{"formula": "pristine (001) facet of C54-type TiSi2", "case": "surface Ti atom (bonded to H and 7 Si, and to C and Al of the adsorbate; 0.1 Å above the adsorbate-free surface's top heavy atom) beside reacted AlMeCl2 (inserted into a surface bond), adsorbate coverage of 0.64 per nm²", "xc": "PBEsol ΔSCF on r2SCAN+rVV10 geometries", "remark": "its lab check passed, but had no case like this; the thin slab distorts; the surface is metastable, as it has a lower form; its calibration, in a metal, may not carry over; other products may be lower", "E_B(Ti 2p3/2) (E_F = 0, calibrated to one experimental line) [eV]": 453.86}
{"formula": "gas-phase reaction of the precursor Ir(acac)(cod) with the co-reactant SiH2Cl2, giving Ir(SiH2Cl)(acac)(cod)Cl by oxidative addition", "case": "acac: acetylacetonate, cod: 1,5-cyclooctadiene", "xc": "PBE0-D3(BJ)//ωB97X-D3(BJ)", "remark": "the same calculation in ωB97M-V missed its lab check on activation energies", "enthalpic barrier at 298 K from infinitely separated reactants along the singlet reaction path [kJ/mol]": 30.8}
{"formula": "a-GaZnO (Ga:Zn = 5:1)", "case": "Ga atom (neighbours O at 1.82, 1.83 and 1.85 Å; H at 1.58 Å; nearest metal Ga at 3.07 Å; 1.58 Å from the defect) at an O vacancy holding one H (charge +1; as H on metal; the missing O was bonded to 3 Ga; nearest metals Ga at 1.9 Å, Ga at 2.0 Å, Ga at 2.1 Å, Ga at 3.0 Å and Ga at 3.5 Å)", "xc": "HSE06 on r2SCAN geometries", "remark": "such values missed their lab check; a learned potential made the glass", "⁷¹Ga quadrupole coupling constant (C_Q) [MHz]": 8.8, "asymmetry η_Q of the quadrupole coupling tensor": 0.26}
{"formula": "amorphous In-Ga-Zn oxide (In:Ga:Zn = 1:2:1)", "case": "O atom (bonded to 1 In and 2 Ga; to 2 In and 2 Ga without the defect; 3.22 Å from the defect) at interstitial H (charge +1; as a hydroxyl; nearest metals Ga at 2.3 Å, Ga at 2.4 Å, In at 2.8 Å, Ga at 2.9 Å and In at 3.0 Å)", "xc": "HSE06 on r2SCAN geometries", "remark": "such values missed their lab check; a learned potential made the glass; includes a lasting rearrangement of the glass", "¹⁷O quadrupolar coupling constant C_Q [MHz]": 5.30}
{"formula": "a-InGaZnO (In:Ga:Zn = 3:1:2)", "case": "O atom (neighbours Zn at 2.02 Å (which has 4 O), Zn at 2.02 Å (4 O), In at 2.08 Å (5 O), In at 2.10 Å (5 O); 2.67 Å from the defect) at an O vacancy (charge +2; the missing O was bonded to 4 In; nearest metals In at 2.0 Å, In at 2.3 Å, In at 2.4 Å, In at 2.4 Å and Ga at 3.3 Å), spectrum broadened by 1 eV, photon energies calibrated using the experimental ZnO peak", "xc": "r2SCAN with a full core hole", "remark": "not checked against measurements; a learned potential made the glass; includes a lasting rearrangement of the glass", "peak absorption cross section at the oxygen K edge (1st peak out of 5) [Mb]": 0.31, "σ_peak (O K-edge, 2nd of 5 peaks) [Mb]": 0.84, "O K-edge XANES intensity at the top of peak 3 of 5 (as a cross section) [Mb]": 0.85, "O K-edge XAS peak cross-section (peak 4 of 5) [Mb]": 0.85, "O K-edge XAS peak cross-section (peak 5 of 5) [Mb]": 0.53}
{"formula": "the reaction Mo(C6H6)(CO)3* → Mo(CO)3* + C6H6* on Mo(110) precovered with 9.1 CO per nm²", "case": "1.75 nm² cell", "xc": "harmonic transition-state theory on r2SCAN+rVV10//rev-vdW-DF2", "remark": "the same calculation in rev-vdW-DF2 missed its lab check on clean surfaces' barriers; only an estimate, as no saddle converged; may be too fast, as any rise to the separated fragments isn't counted", "log10 of the rate constant of the forward reaction in s⁻¹ at 200 °C": -45.9, "log10 of the rate constant of the forward reaction in s⁻¹ at 300 °C": -35.7, "log10 of the rate constant of the forward reaction in s⁻¹ at 400 °C": -28.4, "log10 of the reactive uptake coefficient at 300 °C, excluding site blocking by the layer": -10.4}
{"formula": "hexagonal boron nitride", "case": "aluminum–nitrogen defect pair (AlB–NB), defect charge -1, spin quantum number S = 1/2, quasi-C1 symmetry, lattice fixed at experiment", "xc": "HSE", "remark": "this charge is never the stable one; a lower, rearranged state exists", "summed spin population Σρ(Al) [electrons]": 0.25, "summed spin population Σρ(B) [electrons]": 0.47, "summed spin population Σρ(N) [electrons]": 0.28}
{"formula": "Ti3SiC2", "sg": "P63/mmc", "case": "Mo migration by the interstitial mechanism", "xc": "RPBE on r2SCAN geometries", "remark": "not checked against measurements", "migration barrier within the (001) plane [eV]": 0.56, "formation energy of the highest transition state for Mo migration, referenced to bulk Mo [eV]": 2.67}
{"formula": "amorphous In-Ga-Zn oxide (In:Ga:Zn = 3:1:1)", "case": "O atom (bonded to 3 In; 3.94 Å from the defect) at interstitial H (charge +1; as a hydroxyl; nearest metals In at 2.4 Å, Zn at 2.5 Å, Zn at 2.6 Å, In at 2.6 Å and In at 2.6 Å)", "xc": "HSE06 on r2SCAN geometries", "remark": "such values missed their lab check; a learned potential made the glass", "¹⁷O quadrupolar coupling constant C_Q [MHz]": 5.21}
{"formula": "reaction Rh(CH3C(O)CHC(CH2)O)(acac)2* → Rh(acac)2* + CH3C(O)CHC(CH2)O* on Rh(100)", "case": "acac: acetylacetonate", "xc": "r2SCAN+rVV10//rev-vdW-DF2", "remark": "this method puts whole depositions too far uphill", "reaction energy at infinite separation of the adsorbed species [eV]": -0.36}
{"formula": "Pd(111) (clean surface)", "case": "Ti atom (in C6H18N3Ti; bonded to 3 N, and to 3 Pd of the surface) of the adsorbed product of the step Ti(NMe2)4 → Ti(NMe2)3* + NMe2*, adsorbate coverage of 0.95 per nm²", "xc": "PBEsol ΔSCF on r2SCAN+rVV10 geometries", "remark": "its lab check passed, but had no case like this; its calibration, in a metal, may not carry over; the product may have lower forms; less sure for a transition metal in a compound", "E_B(Ti 2p3/2) (E_F = 0, calibrated to one experimental line) [eV]": 454.91}
{"formula": "rutile germanium dioxide", "sg": "P42/mnm", "case": "chromium on the germanium site (CrGe), charge +1, spin 1/2, about D2h symmetry, nucleus: O with 3 Ge at 1.88 to 1.90 Å, 3.44 Å from the atom with the most spin, mean of 4 alike", "xc": "DD-PBE0 on HSE06 geometries", "¹⁷O hyperfine coupling (A_xx + A_yy + A_zz)/3 [MHz]": -2.47, "anisotropic ¹⁷O hyperfine coupling constant b (A∥ = a + 2b) [MHz]": -0.71, "¹⁷O quadrupole coupling constant [MHz]": 8.06, "Voronoi atomic spin population ρ [electrons]": 0.001}
{"formula": "bond-breaking step that turns adsorbed CHCOH into adsorbed CCOH plus hydrogen adatom on Al/Ru-terminated RuAl(110)", "xc": "optB88-vdW//rev-vdW-DF2", "remark": "the same calculation in rev-vdW-DF2 missed its lab check", "E_TS − E_IS, with the adsorbed reactant as initial state [eV]": 0.99, "E_TS − E(gas-phase reactant) [eV]": -2.30}
{"formula": "hafnon (hafnium silicate)", "case": "cobalt on the hafnium site (CoHf), lowest-energy structure taken separately for each charge", "xc": "r²SCAN", "remark": "a doubtful electronic state; not checked against measurements", "(0/-1) defect level above the top of the valence band [eV]": 0.67, "pressure coefficient of ε(0/-1) − E_V [meV/GPa]": 15, "pressure coefficient of the (0/-1) transition level relative to the conduction band, as depth below the CBM [meV/GPa]": 9}
{"formula": "trinickel silicide", "sg": "Pm-3m", "case": "vacancy-mediated rhodium diffusion, Ni-site substitutional–vacancy pair, vacancy also on the Ni site", "xc": "RPBE on r2SCAN geometries", "remark": "the same calculation in r2SCAN missed its lab check; an upper bound", "extrinsic diffusion activation energy (fixed vacancy concentration) [eV]": 0.95}
{"formula": "HF2⁻-induced splitting of Hf(OH)3-OHf(OH)3 (HfO2 model cluster) at its Hf–O bond under aqueous conditions", "case": "6 added explicit waters, c(etchant) = 1 mol/L, via initial addition of the new group to the metal", "xc": "ωB97M-V/C-PCM//B3LYP-D4", "remark": "this method missed its lab check; includes the metal's uptake of water; the metal may hold too few waters; forms with a further bridge, which can be much lower, were left out", "relative Gibbs energy of the pre-reactive complex (25 °C, separated reactants as zero) [kJ/mol]": -177.3, "first transition-state free energy referenced to the reactants at infinite separation (hafnium–fluorine bond formation, 25 °C) [kJ/mol]": -145.7, "Gibbs free energy of the first intermediate (bond intact, new non-water ligand on the metal) relative to the separated reactants at 25 °C [kJ/mol]": -208.7, "G_rel(TS2) at 25 °C (Hf–F bond making, isolated reactants = 0) [kJ/mol]": -181.2, "relative free energy of the bond-intact second intermediate bearing a new non-aqua ligand on the metal (25 °C, sum of isolated reactants set to zero) [kJ/mol]": -249.8, "free energy at 25 °C of the third activated complex (cleavage of the Hf-O bond) with the separated reactants taken as zero [kJ/mol]": -191.0}
{"formula": "H interstitial near the interfaces of a HfO2/SiO2/Si(110) gate stack", "case": "1.2 Å into the Si from interface 1, the upper (110) face of Si against SiO2, bonded to 1 O at charge +1, bonded to 1 Si at charge -1", "xc": "TASK", "remark": "one site in one model; its depth differs with its charge; the same calculation in HSE06 missed its lab check", "effective U for charge state 0 [eV]": 0.03}
{"formula": "beta-silicon nitride", "case": "magnesium–silicon defect pair (MgSi–SiN), on N bonded to 3 Si at 1.74 Å on average, magnetization 1 μB per cell at charge +2 and 0 μB per cell at charge +1, not the lowest-energy form at charge +1", "xc": "r²SCAN", "remark": "it has rearranged away from the named sites; a lower electronic state was found; such barriers missed their lab check, and real ones can be far lower", "classical hole trapping barrier from configuration-coordinate potential energy curves, defect charge +1 before capture [eV]": 0.95, "Marcus-theory energy barrier to hole capture, initial charge +1 [eV]": 0.80}
{"formula": "a-InGaZnO (In:Ga:Zn = 1:4:1)", "case": "O atom (bonded to 1 In and 2 Ga; to 2 In and 2 Ga without the defect; 3.40 Å from the defect) at an O vacancy (charge +2; the missing O was bonded to 3 Ga; nearest metals Ga at 2.4 Å, Ga at 2.7 Å, Ga at 2.9 Å, Ga at 3.3 Å and Ga at 3.5 Å)", "xc": "HSE06 on r2SCAN geometries", "remark": "such values missed their lab check; a learned potential made the glass", "¹⁷O quadrupolar coupling constant C_Q [MHz]": 4.77}
{"formula": "baddeleyite (zirconia)", "case": "chlorine–lanthanum defect pair (ClO–LaZr), charge +2, on the O site with 3 Zr at 2.05 to 2.16 Å, atom: O with 1 Cl at 1.81 Å, 2 Zr at 2.20 to 2.27 Å and 1 La at 2.43 Å, 1.8 Å from the defect", "xc": "r2SCAN ΔSCF", "remark": "such values missed their lab check", "O 1s XPS chemical shift vs. the equivalent site in the defect-free crystal [eV]": 1.67, "O 1s binding energy minus its site-averaged value in the defect-free lattice [eV]": 1.45, "initial-state component of the oxygen 1s XPS chemical shift, referenced to the same crystallographic site in the defect-free host [eV]": 2.20, "ΔE_B(O 1s) due to final-state effects (vs. the same site in the pristine host) [eV]": -0.53}
{"formula": "hafnium nitride", "sg": "Fm-3m", "case": "vacancy-mediated zirconium diffusion, Hf-site substitutional–vacancy pair, vacancy also on the Hf site", "xc": "optB86b-vdW on r2SCAN geometries", "remark": "not checked against measurements", "solute–vacancy binding energy (positive = attractive) [eV]": -0.01}
{"formula": "zinc-blende silicon carbide", "case": "vacancy–hydrogen defect pair (V_Si–H_i), lowest-energy structure taken separately for each charge", "xc": "HSE", "remark": "the spin is unsure; not checked against measurements", "(0/-1) defect level above the top of the valence band [eV]": 1.53, "pressure coefficient of ε(0/-1) − E_V [meV/GPa]": -6, "pressure coefficient of the (0/-1) transition level relative to the conduction band, as depth below the CBM [meV/GPa]": 4}
{"formula": "a-GaZnO (Ga:Zn = 1:1)", "case": "Ga atom (bonded to 4 O; 2.45 Å from the defect) at interstitial H (charge +1; as a hydroxyl; nearest metals Ga at 2.4 Å, Zn at 2.5 Å, Ga at 2.6 Å, Zn at 3.1 Å and Zn at 3.1 Å)", "xc": "r²SCAN", "remark": "not checked against measurements; a learned potential made the glass; includes a lasting rearrangement of the glass; without the cell's charged background, about 0.2 eV higher per unit of positive charge; with the core hole its sign may differ", "initial-state Ga 1s core-level shift (CLS) from the mean Ga binding energy in the defect-free film [eV]": -0.32, "initial-state contribution to the Ga 1s binding energy shift, referenced to the same atom with no defect present [eV]": 0.09}
{"formula": "HfAl3", "sg": "I4/mmm", "case": "substrate-free layer, 1.99 nm thick, parallel to the (001) plane, D0₂₂ structure, 9 atomic layers, Al-terminated on both faces, 300 K, current along [110]", "xc": "RPBE on rescaled r2SCAN geometries", "remark": "not checked against measurements", "conductance per unit width in the ballistic limit (Fermi energy shifted by -0.2 eV) [G₀/nm]": 9.60, "conductance per unit width in the ballistic limit (Fermi energy shifted by -0.1 eV) [G₀/nm]": 9.99, "conductance per unit width in the ballistic limit (Fermi energy shifted by +0.1 eV) [G₀/nm]": 9.79, "conductance per unit width in the ballistic limit (Fermi energy shifted by +0.2 eV) [G₀/nm]": 10.3}
{"formula": "ferroelectric orthorhombic hafnium oxide", "case": "fluorine–vacancy defect pair (FO–VO), charge 0, spin 1/2, on the O site with 3 Hf at a mean 2.10 Å and the O site with 4 Hf at a mean 2.18 Å, about C1 symmetry, nucleus: Hf with 5 O at 2.05 to 2.33 Å and 1 F at 2.33 Å, with the most spin", "xc": "r2SCAN on HSE06 geometries", "remark": "hardly checked against measurements for such a metal; the electron may be partly the host's own; the orbital term is left out, and may be large; the isotropic part lacks core polarization", "isotropic hyperfine coupling constant of ¹⁷⁷Hf [MHz]": -8.14, "axial part (A∥ − A_iso)/2 of the ¹⁷⁷Hf hyperfine tensor [MHz]": -4.03}
{"formula": "otherwise H-covered Si(110)", "case": "band of the symmetric B-Cl stretch of Cl bonded to B (mixed with the motion of the slab's own bonds; Si-B stretch of B bonded to two Cl and Si; the lower in wavenumber of 2 such; one mode per cell) at the reacting site after the step BCl3(g) → BCl2* + Cl* (at two bonded surface atoms (bare Si and bare Si)), 1.3 nm² cell", "xc": "GGA-PBEsol", "remark": "not checked against measurements; the product may have lower forms; less sure, as it couples to atoms that were held", "surface-normal component of the infrared intensity per cell [km/mol]": 1.1}
{"formula": "a-InZnO (In:Zn = 1:3)", "case": "O atom (bonded to 2 In and 2 Zn; 3.42 Å from the defect) at an O vacancy with one H 3.5 Å away (charge -1; as H on metal; the missing O was bonded to 1 In and 3 Zn; the metals nearest to the vacant site are Zn at 1.5 Å, Zn at 2.0 Å, Zn at 2.1 Å, In at 2.1 Å and In at 3.5 Å)", "xc": "r²SCAN", "remark": "such values missed their lab check; a learned potential made the glass; it may ionize in a larger cell; metals trap two of the electrons, and in HSE06 such forms are almost never as stable as charge +1", "¹⁷O quadrupolar coupling constant C_Q [MHz]": 1.56, "asymmetry η_Q of the quadrupole coupling tensor": 0.85}
{"formula": "A-lanthanum oxide", "case": "fluorine–vacancy defect pair (FO–VLa), charge -3, spin 1/2, on the O site with 4 La at a mean 2.39 Å, about Cs symmetry, nucleus: La with 7 O at 2.35 to 2.80 Å, 3.76 Å from the atom with the most spin, mean of 2 alike", "xc": "PBEsol on HSE06 geometries", "Voronoi atomic spin population ρ [electrons]": 0.064}
{"formula": "a-InGaZnO (In:Ga:Zn = 2:1:2)", "case": "O atom (bonded to 3 In; 2.54 Å from the defect) at an O vacancy (charge 0; the missing O was bonded to 3 In and 1 Zn; nearest metals In at 1.7 Å, Zn at 1.8 Å, In at 2.1 Å, In at 2.6 Å and Zn at 3.5 Å)", "xc": "LAK on r2SCAN geometries", "remark": "such values missed their lab check; a learned potential made the glass", "¹⁷O quadrupolar coupling constant C_Q [MHz]": 3.97}
{"formula": "ordered Hf0.5Zr0.5O2", "sg": "Pc", "case": "magnesium–tungsten defect pair (MgHf–WHf), polar orthorhombic phase, Hf and Zr in alternate (001) planes, charge -1, spin 1/2, about C1 symmetry, nucleus: Hf with 7 O at 2.03 to 2.26 Å, 3.81 Å from the atom with the most spin", "xc": "HSE", "remark": "hardly checked against measurements for such a metal; the isotropic part lacks core polarization", "isotropic hyperfine coupling constant of ¹⁷⁷Hf [MHz]": 3.40, "axial part (A∥ − A_iso)/2 of the ¹⁷⁷Hf hyperfine tensor [MHz]": 0.34}
{"formula": "vitreous As2Se3", "case": "reaction As-Se + H2 → As-H + H-Se of one molecule with one As-Se bond, attack on the As of an AsSe3 unit at one 2.44 Å bond chosen for a low saddle point, leaving Se shared by 2 As with a bridging angle of 84°", "xc": "PBE0-D3(BJ) on r2SCAN+rVV10 geometries", "remark": "a learned potential made the glass", "calculated electronic gap of the cell at k = 0 before the gas molecule enters [eV]": 2.62, "calculated cell bandgap at the Γ point with the molecule adjacent, prior to reaction [eV]": 2.63, "calculated E_g(Γ) at the transition state [eV]": 2.39, "calculated Γ-point band gap of the product supercell [eV]": 2.63}
{"formula": "α-alumina", "sg": "R-3c", "case": "carbon–silicon defect pair (CAl–SiAl), charge +1, spin 1/2, about C3 symmetry, nucleus: C with 3 O at 1.39 Å, part of the defect and with the most spin", "xc": "r2SCAN on HSE06 geometries", "Voronoi atomic spin population ρ [electrons]": 0.687}